DFT results

wurtzite ZnO (P63mc), K on Zn's site, charge 0, spin 1/2, about Cs symmetry, nucleus: Zn with 4 O at 1.96 to 1.99 Å, 3.34 Å from the atom with the most spin, mean of 2 alike by DD-PBE0 on HSE06 geometries (remark: the sign means little, as η is near 1) → quadrupole coupling eQVzz/h of ⁶⁷Zn 4.41 MHz